Calculated properties

manganese iron phosphide MnFe₅P (P4/mmm, tetragonal) by HSE (remark: doubtful: the cell isn't fully relaxed) -> average DOS within approximately ±0.2 eV of the Fermi level 0.351 states/eV per atom, near-EF spin polarization -3.02 %, largest local magnetic moment (spin contribution) 4.042 Bohr magnetons